DFT results

With r2SCAN, we obtain for the (11-20) face of intermetallic CrRh₃ [No. 187] (t_film = 4.0 Å) a mean distance to the nearest neighbour of 2.381 Å, a distance between the film's outermost nuclei of 2.539 Å and a shortest distance between two atoms of 2.217 Å.
Calculations on the (110) surface of VSnS4 [Imma] (7.4 Å film) with r2SCAN yield a mean distance to the nearest neighbour of 2.340 Å, a distance between the film's outermost nuclei of 5.463 Å and a shortest distance between two atoms of 2.211 Å.
Calculations on the (10-10) face of intermetallic Sr₃PdSn₃Bi₂ [No. 189] (t_film = 14.1 Å) with r2SCAN yield a mean distance to the nearest neighbour of 3.037 Å, a distance between the film's outermost nuclei of 12.57 Å and a shortest distance between two atoms of 2.831 Å.
With HSE06, we obtain for the (1 0 0) face of MgZnS₂ (magnesium zinc sulfide) [No. 62] (t_film = 9.4 Å) a mean distance to the nearest neighbour of 2.318 Å, a distance between the film's outermost nuclei of 7.170 Å and a shortest distance between two atoms of 2.202 Å.
With r2SCAN, we obtain for the (0001) surface of NiCu2Sn4 [R-3m] (8.8 Å film) a mean distance to the nearest neighbour of 2.581 Å, a distance between the film's outermost nuclei of 6.963 Å and a shortest distance between two atoms of 2.470 Å.
Calculations on the (1 0 0) face of intermetallic Y₅Sn₃ [No. 140] (t_film = 11.9 Å) with r2SCAN yield a mean distance to the nearest neighbour of 3.111 Å, a distance between the film's outermost nuclei of 10.92 Å and a shortest distance between two atoms of 2.978 Å.
With r2SCAN, we obtain for the (1 1 0) face of Ta₃MoSi₂ (tantalum molybdenum silicide) [No. 42] (t_film = 6.5 Å) a mean distance to the nearest neighbour of 2.564 Å, a distance between the film's outermost nuclei of 4.887 Å and a shortest distance between two atoms of 2.469 Å.
With r2SCAN, we obtain for the (10-10) face of CaTaN₂ (calcium tantalum nitride) [No. 166] (t_film = 9.1 Å) a mean distance to the nearest neighbour of 2.090 Å, a distance between the film's outermost nuclei of 8.512 Å and a shortest distance between two atoms of 1.810 Å.